Formula  Space group  Functional  Remark  Result
TiZrHf$_2$O$_8$  Imm2  HISS  -  calculated smallest direct gap 5.154 eV
In4PAsSb2  I-4  r²SCAN+D3(BJ)  doubtful: it includes the strain energy of another functional's geometry  formation energy -0.27 eV per atom